{"compound": "CSc2", "space_group": "P-3m1, trigonal", "method": "PET-OMAD-S (machine-learned potential)", "remark": "without LO-TO splitting", "highest phonon wavenumber at q = 0 (without LO–TO splitting) [1/cm]": 481}
{"compound": "Ga2PSb", "space_group": "P-4m2", "method": "PBEsol", "remark": "without LO-TO splitting", "highest phonon wavenumber at q = 0 (without LO–TO splitting) [1/cm]": 320}
{"compound": "ordered Mg0.5Cd0.5S", "space_group": "P3m1, trigonal", "method": "PET-OMAD-S (machine-learned potential)", "remark": "without LO-TO splitting", "highest phonon wavenumber at q = 0 (without LO–TO splitting) [1/cm]": 355}
{"compound": "AlB2-type B2Y", "system": "(10-10) biaxial strain, ε = +0.75%", "method": "PET-MAD-S 1.6 (machine-learned potential)", "remark": "without LO-TO splitting", "highest phonon wavenumber at q = 0 (without LO–TO splitting) [1/cm]": 592}
{"compound": "RhSe2", "space_group": "P42/mnm, tetragonal", "method": "PBEsol", "remark": "without LO-TO splitting", "highest phonon wavenumber at q = 0 (without LO–TO splitting) [1/cm]": 260}
{"compound": "LiORb", "space_group": "P4/nmm, tetragonal", "method": "PET-OMAD-S (machine-learned potential)", "remark": "doubtful: it relaxed to a cell whose proportions differ from the given one's by over 8%; without LO-TO splitting", "highest phonon wavenumber at q = 0 (without LO–TO splitting) [1/cm]": 558}
{"compound": "C2GeMo", "space_group": "R3m, rhombohedral", "method": "PET-MAD-S 1.6 (machine-learned potential)", "remark": "without LO-TO splitting", "highest phonon wavenumber at q = 0 (without LO–TO splitting) [1/cm]": 656}
{"compound": "Al2NiRh", "space_group": "P4/mmm, tetragonal", "method": "PBEsol", "remark": "without LO-TO splitting", "highest phonon wavenumber at q = 0 (without LO–TO splitting) [1/cm]": 402}